Computed values

At the LDA (VWN) level, fluorite-type PtIn2 (+3% shear strain between [110] and [001]) shows a near-Fermi-level density of states (DOS, window half-width ≈ 0.2 eV) of 0.388 states/eV per atom and a mean magnitude of the group velocity on the Fermi surface of 11.04 10⁵ m/s.

According to DFT-LDA, Y3IrPd2Al3 in P-62m has a near-Fermi-level density of states (DOS, window half-width ≈ 0.2 eV) of 0.670 states/eV per atom.